a-InGaZnO4 (cooling rate 3 K/ps), O atom (bonded to 1 In, 2 Ga and 1 Zn; 2.74 Å from the defect) at interstitial H (charge +1; as a hydroxyl; nearest metals Ga at 2.5 Å, Ga at 2.5 Å, In at 2.7 Å, In at 2.7 Å and In at 3.0 Å) / r2SCAN (remark: not checked against measurements; a learned potential made the glass; without the cell's charged background, about 0.2 eV higher per unit of positive charge; with the core hole its sign may differ) / initial-state contribution to the O 1s binding energy shift from the average over O atoms in the defect-free film: 0.13 eV / initial-state O 1s core-level binding energy shift relative to the same atom in the defect-free structure: 0.16 eV